DFT results

[PBE+D3(BJ)] ordered InSe0.5S0.5 in No. 164, nanosheet, 1 monolayer: average distance from each atom to its closest neighbor = 2.597 angstrom, separation of the outermost nuclei along the surface normal = 5.287 angstrom, unit-cell parameter a = 3.944 angstrom
[DFT-r2SCAN] CoFe in No. 65: D(E) averaged from about 0.2 eV below to about 0.2 eV above EF = 0.484 states/eV per atom, mean carrier speed at the Fermi energy = 5.631 10⁵ m/s, degree of spin polarisation around EF = -48.41 %, maximum local spin moment = 2.888 Bohr magnetons [experiment: Fe0.5Co0.5 (alloy): ordered moment = 2.9 μB (for Fe, neutron diffraction)]
[DFT-PBEsol] anatase hafnium dioxide in No. 141, v(O)^{0}, supercell size: 30 atoms, chemical potential limit: Hf-rich: formation energy = 1.36 eV
[DFT (LDA)] Cd2SeS in P-4m2, neutral S-on-Se antisite (site 1 of 2), 24-atom cell, from the pure elements (remark: doubtful: it includes the strain energy of another functional's geometry): formation energy = -0.22 eV
[HSE06@PBE] chalcopyrite ZnSnP2 in I-42d, (110) surface, 7.9 Å film: E_vac − E_CBM = 4.28 eV [experiment: ZnSnP2 (chalcopyrite, I-42d): electron affinity = 4.25 eV]
[DFT-PBE] VTaC2 in No. 166, Mo(V), 14.3% Mo substitution: unit-cell parameter a = 3.088 angstrom, cell parameter along the c axis = 14.94 angstrom, average bond length at the dopant site (6 nearest neighbors) = 2.177 angstrom, relative variation of the volume per atom = 0.991 %
[DFT (LDA)] ordered Sn0.5Ge0.5S1.5Se0.5 in No. 12: density = 4.757 g/cm^3, average distance from each atom to its closest neighbor = 2.457 angstrom, unit-cell parameter a = 12.30 angstrom, length of lattice vector b = 6.982 angstrom, cell parameter along the c axis = 7.262 angstrom, β (conventional cell) = 124.9 degrees
[DFT-PBEsol] CrOCl (chromium(III) oxide chloride), nanosheet: net magnetization = 1.00 μB per atom
[DFT-r2SCAN] ordered Hf0.5Zr0.5S1.5Te0.5, v(Zr)^{0} in a sheet, 36-atom simulation cell: separation of the outermost nuclei along the surface normal = 3.648 angstrom, average nearest-neighbor outward relaxation at the defect site = 0.151 angstrom, greatest distance moved by any host atom = 0.457 angstrom
[DFT-r2SCAN] Mg2HgZnO4 in Amm2, (010) surface, 4.0 Å film (remark: doubtful: the cells may differ in a second way, such as a distortion that only some of them made, so their differences needn't come from the stated change): work function Φ = 4.85 eV
[DFT-PBEsol] (110)-oriented PtHgSn surface in No. 216, 6.8 Å thick layer: surface energy = 0.85 J/m^2
[PET-OMat-S (machine-learned potential)] Ga3Al2NP4 in No. 160: B0 = 83 GPa
[LAK] MgSnAs2 in No. 160, In(Mg), 1 out of 7 (remark: doubtful): D(E) averaged from about 0.4 eV below to about 0.4 eV above EF = 0.117 states/eV per atom
[DFT-PBE] (110)-oriented cubic indium mononitride surface, 8.9 Å thick layer: surface energy = 1.27 J/m^2
[DFT (LDA)] ordered NiPt3Ge0.5Si1.5 in No. 6: formation energy = -0.53 eV/atom
[DFT-PBE] HfNCl (hafnium chloronitride), Nb(Hf) in a sheet, 1 out of 8 (remark: doubtful): work function Φ = 4.42 eV
[DFT-PBEsol] 2H-SiC in P63mc, N substituting for C, 1 in 24 (remark: doubtful): cell spin magnetic moment = 0.394 Bohr magnetons, maximum local spin moment = 0.002 Bohr magnetons
[DFT-PBE] (010)-oriented BiSb3Se2Te4 surface in No. 8, 8.4 Å thick layer: average distance from each atom to its closest neighbor = 2.728 angstrom, geometric slab thickness excluding atomic radii = 11.09 angstrom, shortest interatomic distance = 2.592 angstrom
[DFT-PBE] TaNb2C3 in I4/mmm, (001) surface, 6.7 Å film (remark: doubtful: it includes the strain energy of another functional's geometry): surface energy = 1.45 J/m^2
[DFT-r2SCAN] (110)-oriented HfPtBi surface in No. 107, 9.7 Å thick layer: work function Φ = 3.97 eV
[MACE-MPA-0 (machine-learned potential)] CaLaAlO4 in No. 107, v(Ca)^{0}, relative to the pure elements, supercell of 35 atoms: formation energy = 6.93 eV
[DFT-PBEsol] (11-20)-oriented CoAgCu2Al6 surface in No. 156, 6.2 Å thick layer: surface energy = 1.39 J/m^2
[PBE+U] ordered PbZr0.5Ti0.5O3 in No. 25, N(O) (next to 2 Zr), 16.7% N substitution: cell spin magnetic moment = 0.989 Bohr magnetons, maximum local spin moment = 0.655 Bohr magnetons
[SevenNet-0 (machine-learned potential)] Ag2NiSn in P4/nmm (remark: doubtful: it relaxed to a cell whose proportions differ from the given one's by over 8%; without LO-TO splitting): top zone-centre optical mode = 185 cm-1
[DFT (LDA)] ordered Cd0.8Zn0.2S0.6Se0.4 in No. 44: calculated band-gap energy = 0.58 eV
[DFT (LDA)] MoSTe in P-3m1, N substituting for S, under -0.8% of biaxial strain in the (0001) plane (on the ordered crystal's own axes), 1 in 8 (remark: doubtful): cell spin magnetic moment = 0.000 Bohr magnetons, maximum local spin moment = 0.000 Bohr magnetons
[PET-OMAD-S (machine-learned potential)] (001)-oriented PdSn4 surface in No. 68, 6.4 Å thick layer: surface energy = 0.74 J/m^2
[HSEsol] SrBi2O6 in P-31m: calculated band-gap energy = 2.65 eV [experiment: optical gap = 1.93 eV (diffuse reflectance)]
[MS2] Al4In2As5P in No. 8: calculated band-gap energy = 1.66 eV
[MACE-MPA-0 (machine-learned potential)] ordered Zr0.75Ti0.25C in No. 221, v(Zr)^{0}, relative to the pure elements, supercell of 32 atoms: formation energy = 8.25 eV
[r2SCAN+D3(BJ)] ordered WSe1.75S0.25 in No. 160, nanosheet, 1 monolayer: cleavage energy = 0.45 J/m^2
[PBE+D3(BJ)] ordered In0.5Ga0.5Se in No. 6, nanosheet, 2L: E_vac − E_CBM = 4.36 eV